cyclo[BBB]* ring opening to BBB* over Ru(10-15) by harmonic transition-state theory on r2SCAN+rVV10//rev-vdW-DF2 (remark: the same calculation in rev-vdW-DF2 missed its lab check on barriers) => log10(kf/s⁻¹) at 200 °C 10.5, log10(kf/s⁻¹) at 300 °C 11.0, log10(kf/s⁻¹) at 400 °C 11.3, log10(k_−1/s⁻¹), reverse step, T = 300 °C 5.6